Computed values

## NdOCl (space group #129)
r2SCAN results
⟨V_Bader⟩(Nd): 17.1 Å^3
⟨V_Bader⟩(O): 12.7 Å^3
⟨V_Bader⟩(Cl): 26.0 Å^3

## K3YSc2S6 (space group C2/m)
r2SCAN shifted to the HSE06 gap results
long-wavelength index of refraction: 2.21
high-frequency dielectric constant: 4.89
index of refraction at 589 nm: 2.33
Δn (long-wavelength limit): 0.124
birefringence at 589 nm: 0.164
constringence: 13

## Fr2TaI6 (space group I4/mmm)
r2SCAN+rVV10 results
formation energy per atom: -1.11 eV per atom

## Cs3YbBr6 (space group P42/m)
r2SCAN+rVV10 results
mean net atomic charge of Cs from Bader analysis: 0.85 e
mean net atomic charge of Yb from Bader analysis: 1.94 e
mean net atomic charge of Br from Bader analysis: -0.75 e

## Li2GeMoN4 (space group #82)
r2SCAN shifted to the HSE06 gap results
optical absorption edge at 1 μm⁻¹ (direct transitions only): 3.01 eV
theoretical absorption onset relative to the band gap: 0.24 eV
optical absorption edge at 10 μm⁻¹ (direct transitions only): 3.89 eV
direct-transition absorption coefficient α(589 nm): 0.00 per μm
limiting efficiency of a 0.5-micrometre-thick solar cell based on the direct absorption spectrum: 4.2 %

## Ag3TeS3Br (space group #160)
r2SCAN+rVV10 results
mean net atomic charge of Ag from Bader analysis: 0.44 e
mean net atomic charge of Te from Bader analysis: 1.17 e
mean net atomic charge of S from Bader analysis: -0.64 e
mean net atomic charge of Br from Bader analysis: -0.57 e

## Fe2NiPd (space group #139)
r2SCAN results
bulk resistivity times mean free path along the axis where the product is largest: 8.82 ×10⁻¹⁶ Ω m²
transport spin polarization: 43 %

## La3AgSnS7 (space group #173)
r2SCAN results
incompressibility: 61 GPa